Calculated properties

crystal  symmetry  system  theory  remark  defect formation enthalpy ΔH$_f$ [eV]
KRbSe$_5$  No. 8  neutral selenium-site vacancy (5-fold site), relative to the pure elements, supercell of 28 atoms  r2SCAN  -  0.4
Sn$_2$Ge$_2$SSe$_7$  No. 156  neutral sulfur on the selenium site (site 4 of 7), relative to the pure elements, supercell of 36 atoms  LDA  doubtful: it includes the strain energy of another functional's geometry  -0.5
GaIn$_2$P$_3$  No. 25  neutral indium-site vacancy (site 1 of 3), relative to the pure elements, supercell of 24 atoms  r2SCAN  doubtful  4.6
GaInN$_2$  No. 38  neutral gallium-site vacancy (site 2 of 2), relative to the pure elements, supercell of 32 atoms  PET-OMat-S+D3(BJ) (machine-learned potential)  -  7.3